First-principles data

[hybrid DFT (HSE06)] MnI2, sheet: max. atomic spin moment ms = 4.510 Bohr magnetons
[hybrid DFT (HSE06)] FeBaO₃ (Pm-3m, No. 221), [001], [110] shear strain component = +0.75%: max. atomic spin moment ms = 3.520 Bohr magnetons
[DFT (PBE)] Ni₃Fe₅Hf₄ (P6₃/mmc, No. 194): max. atomic spin moment ms = 1.730 Bohr magnetons
[DFT (PBE)] Ga₃Co₂Ca (Cmcm, No. 63): max. atomic spin moment ms = 0.000 Bohr magnetons
[DFT (r2SCAN)] Li3Fe4ZnO8 (P-1): max. atomic spin moment ms = 4.060 Bohr magnetons
[DFT (r2SCAN)] Ba3RhFeO6 (R-3c): max. atomic spin moment ms = 4.020 Bohr magnetons
[DFT (PBEsol)] CsCl-type platinum manganese (remark: not the ground state): max. atomic spin moment ms = 3.798 Bohr magnetons; vs experimental value: MnPt (tetragonal, P4/mmm): ordered moment = 4.3 μB (for Mn, 290 K)
[DFT (PBE)] Cr₃Nb₁₀Si (P6₃/mmc, No. 194): max. atomic spin moment ms = 0.000 Bohr magnetons
[DFT (PBE)] Tl2AuNiBi2 (Pna21): max. atomic spin moment ms = 0.000 Bohr magnetons
[DFT (r2SCAN)] CuFePO4 (Pnma): max. atomic spin moment ms = 3.640 Bohr magnetons
[DFT (r2SCAN)] CrHg₂OF₅ (P3₁, No. 144): max. atomic spin moment ms = 2.860 Bohr magnetons
[LAK] MnS2 (Pa-3): max. atomic spin moment ms = 4.495 Bohr magnetons; vs experimental value: MnS2 (pyrite, Pa-3): ordered moment = 5 μB (for Mn)